ZrTi3Si2Ge2 (Pm) was studied in PBEsol, where its E_f equals -0.8 eV atom⁻¹.

Within SevenNet-l3i5 (machine-learned potential), the Ag-Pd-Co-Sn compound Ag4PdCoSn2 (No. 6) is found to have an E_f of 0.0 eV atom⁻¹.

the manganese nickel phosphide MnNiP (No. 62) was studied in r²SCAN (remark: doubtful: it includes the strain energy of another functional's geometry), where its E_f equals -0.6 eV atom⁻¹.

Within PET-OMAD-S (machine-learned potential), ordered ZnS0.875Se0.125 (No. 42) (remark: doubtful: it includes the strain energy of another functional's geometry) is found to have an E_f of -0.5 eV atom⁻¹.

Within PBE, B2 W0.5Mo0.5 is found to have an E_f of 0.0 eV atom⁻¹.

Within optB88-vdW, the cobalt indium germanide Co4InGe3 (No. 146) (remark: doubtful: it includes the strain energy of another functional's geometry) is found to have an E_f of 0.0 eV atom⁻¹.

the yttrium ruthenium rhodium silicide YRu2RhSi2 (No. 65) was studied in PBEsol, where its E_f equals -0.8 eV atom⁻¹.

AgIn2 (I4/mmm) (started as I4/mmm) was studied in PET-OMat-S (machine-learned potential), where its E_f equals 0.0 eV atom⁻¹.